cubic KSb2 in #227 was studied in optB88-vdW (remark: doubtful), where its DOS near E_F (about ±0.2 eV) equals 0.830 states/eV per atom.
Within r²SCAN, Ag in Fm-3m (remark: doubtful) is found to have a DOS near E_F (about ±0.2 eV) of 0.258 states/eV per atom.
Within PBEsol, Ge5C3 in P3m1 is found to have a DOS near E_F (about ±0.2 eV) of 0.298 states/eV per atom.
tetragonal NiCuAl2 in #123 (biaxially strained by -4.5% in the (110) plane) was studied in PBE+D2, where its DOS near E_F (about ±0.2 eV) equals 0.245 states/eV per atom and its average electron speed at the Fermi level equals 8.725 10⁵ m/s.